Simulation summary

Within rev-vdW-DF2, acac(ads) + CH3OH(ads) → Hacac(ads) + CH3O(ads) on Ir(211) (Hacac: acetylacetone (enol), acac: acetylacetonate) is found to have a d(O–H) at the transition state for the bond being cleaved of 1.47 Å, a forming O-H bond distance at the TS of 1.10 Å, a magnitude of the TS imaginary frequency with the slab atoms held fixed of 457 cm⁻¹, a net Bader charge of the adsorbate at the transition state of -0.58 e and a ZPVE correction to the forward barrier height of -0.12 eV.

Within rev-vdW-DF2, the conversion of adsorbed CH3OH and adsorbed bromine into adsorbed CH3O and adsorbed HBr on Mo(110) is found to have a d(O–H) at the transition state for the bond being cleaved of 2.17 Å, a forming H-Br bond distance at the TS of 1.50 Å, a magnitude of the TS imaginary frequency with the slab atoms held fixed of 205 cm⁻¹, a net Bader charge of the adsorbate at the transition state of -0.70 e and a ZPVE correction to the forward barrier height of -0.17 eV.

RuO3(OH)(a) → RuO4(a) + H(a) on the Ru(10-15) facet was studied in rev-vdW-DF2, where its d(O–H) at the transition state for the bond being cleaved equals 1.38 Å, its magnitude of the TS imaginary frequency with the slab atoms held fixed equals 1348 cm⁻¹, its net Bader charge of the adsorbate at the transition state equals -2.10 e and its ZPVE correction to the forward barrier height equals -0.20 eV.